DFT results

When clean m-HfO2(001) is calculated with HSE06 ΔSCF on r2SCAN+rVV10 geometries (remark: its lab check passed, but had no case like this; the surface is metastable, as it has a lower form; its calibration, in a metal, may not carry over), the Hf 4f7/2 core-electron binding energy (CEBE) in the slab interior at ~5 Å depth, referred to vacuum and anchored to one measured line is 22.10 eV.